DFT-HSE06 run on V_N near the SiO2/GaN(1-100) interface, 4.4-Å depth into GaN relative to interface 1, bonded to 4 Ga atoms (remark: one site in one model; this method missed its lab check) finished: transition level above valence band of amorphous SiO2 (+1/0) = 3.84 eV, transition level below conduction band of amorphous SiO2 (+1/0) = 3.64 eV, transition level above valence band of GaN (0/-1) = 3.09 eV, transition level below conduction band of GaN (0/-1) = 0.12 eV, transition level above valence band of amorphous SiO2 (0/-1) = 3.98 eV, transition level below conduction band of amorphous SiO2 (0/-1) = 3.49 eV